First-principles data

We ran PBEsol on KTlH2F4 (space group I422, #97) and found that its directionally averaged hole effective mass (harmonic mean) is 0.953 m_0, its modulus of rigidity (Hill average) is 10.99 GPa, its modulus of elasticity (Hill average) is 29.34 GPa, its stiffness matrix element C11 is 44.64 GPa and its stiffness matrix element C12 is 26.09 GPa.
When Cs3SeO4F (space group P-43m, #215) is calculated with HLE16 (remark: doubtful), the directionally averaged hole effective mass (harmonic mean) is 5.037 m_0.